First-principles data

compound  symmetry  case  method  result
C12H10CuN12  #2  +1.5% biaxial strain in the (001) plane  r2SCAN+D3(BJ)  cell length a 6.347 Å; unit-cell parameter b 7.200 Å; lattice constant c 9.100 Å; D_calc 1.729 g cm⁻³; average nearest-neighbor distance ⟨dNN⟩ 1.169 Å; shortest bond length from H to its first coordination sphere 1.009 Å
Bi2S2Se  #166  -  DFT-LDA  calculated electronic band gap 0.34 eV